compound	symmetry	functional	volume [Å³ per atom]
monoclinic Bi2As2Se3Te3	Pm, No. 6	PBE+D3(BJ)	27.8
tetragonal Zr2HfGeO8	I-4, No. 82	LDA	10.5